First-principles data

Within HSE03, Zr-site W (W_Zr) in Zr2Y3N4 (P-3m1) (on 1 of 8 sublattice sites) is found to have a density of states within about 0.4 eV of the Fermi level of 0.319 states/eV per atom. Within DFT-PBEsol, a neutral Ga interstitial in Ba2Ga3Al4Ge (P-4m2) (40-atom cell) is found to have a density of states within about 0.4 eV of the Fermi level of 0.307 states/eV per atom. Pd-site Cu (Cu_Pd) in L12 Pd3Fe (on 1 of 24 sublattice sites) was studied in DFT (r2SCAN), where its density of states within about 0.4 eV of the Fermi level equals 0.731 states/eV per atom, its spin polarisation near the Fermi level equals -46.60 %, its net spin moment of the cell equals 34.94 μB and its largest spin moment on one atom equals 3.490 μB. A neutral missing O atom (V_O) (site 2 of 5) in Ti5TaO12 (C2/m) (36-atom simulation cell) was studied in hybrid DFT (HSE06) (remark: doubtful: the run may have ended in a false, metastable or unconverged electronic or spin state), where its density of states within about 0.4 eV of the Fermi level equals 0.310 states/eV per atom. Within DFT (r2SCAN), a neutral P-on-S antisite (site 1 of 2) in La6SiP2S3 (C2/m) (36-atom cell) is found to have a density of states within about 0.4 eV of the Fermi level of 0.301 states/eV per atom. Within r2SCAN+SOC, TiAl3-type Pd3Ta is found to have a density of states within about 0.4 eV of the Fermi level of 0.362 states/eV per atom. Al-site Li (Li_Al) in α-AlTi3C2 (on 1 of 8 sublattice sites) was studied in DFT-PBEsol, where its density of states within about 0.4 eV of the Fermi level equals 0.390 states/eV per atom. La2ScIr4Ga3 (C222) was studied in rev-vdW-DF2, where its density of states within about 0.4 eV of the Fermi level equals 0.558 states/eV per atom.